{"formula": "Li2MgBr4", "sg": "Cmmm", "case": "+1.5% shear strain between [100] and [001]", "xc": "MACE-MPA-0 (machine-learned potential)", "elastic strain energy [meV/atom]": 0.143, "shear stress [GPa]": 0.124}
{"formula": "Na3Ag2AuF6", "sg": "C2/m", "case": "+0.8% biaxial strain in the (001) plane", "xc": "SevenNet-0 (machine-learned potential)", "elastic strain energy [meV/atom]": 0.230, "average of the two in-plane principal stresses (tension taken as positive) [GPa]": 0.283}